Calculated properties

Sr2FePbO6 (strontium iron lead oxide) (P21/c), neutral H in an interstitial position, calculated in a cell of 40 atoms by HISS (remark: not the ground state) → net spin moment of the cell 17 μB, largest spin moment on one atom 4.047 μB
Ir3Cu (P4/mmm), neutral Ir-on-Cu antisite, 32-atom cell, Cu-rich by DFT-LDA (remark: doubtful: it includes the strain energy of another functional's geometry) → formation energy 0.00 eV